Within r²SCAN, AgScSnS4 in Imma is found to have a G of 24.4 GPa, an E-modulus of 65.7 GPa, a Poisson ratio (ν) of 0.35, a density of 4.26 g/cm3, a modulus of hydrostatic compression of 71.3 GPa and an AU of 0.91.

the Fe-Ir compound Fe3Ir in P4/mmm was studied in r²SCAN, where its G equals 104 GPa, its E-modulus equals 269 GPa, its Poisson ratio (ν) equals 0.29, its density equals 11.7 g/cm3, its modulus of hydrostatic compression equals 218 GPa and its AU equals 0.56.

the Y-Ni-Pd-Ga compound YNiPd2Ga4 in R-3m was studied in r²SCAN, where its G equals 35.0 GPa, its E-modulus equals 95.4 GPa, its Poisson ratio (ν) equals 0.36, its density equals 8.12 g/cm3, its modulus of hydrostatic compression equals 112 GPa and its AU equals 3.4.

Within r2SCAN+rVV10, Rb3BiSe3 in P213 is found to have a G of 7.9 GPa, an E-modulus of 19.9 GPa, a Poisson ratio (ν) of 0.27, a density of 4.55 g/cm3, a modulus of hydrostatic compression of 14.4 GPa and an AU of 0.15.

Within r²SCAN, Ag2Au8Sn in C2/m is found to have a G of 21.0 GPa, an E-modulus of 59.7 GPa, a Poisson ratio (ν) of 0.42, a density of 16 g/cm3, a modulus of hydrostatic compression of 129 GPa and an AU of 0.77.

Within r²SCAN, Sc2Ni4ZnGe3 (scandium nickel zinc germanide) in P-4m2 is found to have a G of 43.0 GPa, an E-modulus of 117 GPa, a Poisson ratio (ν) of 0.36, a density of 6.89 g/cm3, a modulus of hydrostatic compression of 139 GPa and an AU of 0.44.

Within r²SCAN, Cs2LiIr(CN)6 in Fm-3m is found to have a G of 5.2 GPa, an E-modulus of 14.6 GPa, a Poisson ratio (ν) of 0.41, a density of 3.35 g/cm3, a modulus of hydrostatic compression of 27.9 GPa and an AU of 12.

Within r²SCAN, rubidium molybdenyl iodate (RbMoO3(IO3)) in Pna2_1 is found to have a G of 18.9 GPa, an E-modulus of 48.2 GPa, a Poisson ratio (ν) of 0.27, a density of 4.55 g/cm3, a modulus of hydrostatic compression of 34.3 GPa and an AU of 0.80.

Within r2SCAN+rVV10, C9H11Cu2N15 in P-1 is found to have a G of 7.8 GPa, an E-modulus of 20.7 GPa, a Poisson ratio (ν) of 0.33, a density of 1.98 g/cm3, a modulus of hydrostatic compression of 15.3 GPa and an AU of 4.6.

Within r²SCAN, ZrPtSi3 (zirconium platinum silicide) in P2/m is found to have a G of 74.0 GPa, an E-modulus of 192 GPa, a Poisson ratio (ν) of 0.29, a density of 7.39 g/cm3, a modulus of hydrostatic compression of 153 GPa and an AU of 0.29.

DySnGe in Cmcm was studied in r²SCAN, where its G equals 45.7 GPa, its E-modulus equals 113 GPa, its Poisson ratio (ν) equals 0.24, its density equals 8.30 g/cm3, its modulus of hydrostatic compression equals 69.3 GPa and its AU equals 0.70.

the Sc-V-Fe compound ScVFe2 in P4/mmm was studied in r²SCAN, where its G equals 55.9 GPa, its E-modulus equals 140 GPa, its Poisson ratio (ν) equals 0.25, its density equals 5.92 g/cm3, its modulus of hydrostatic compression equals 95.3 GPa and its AU equals 0.03.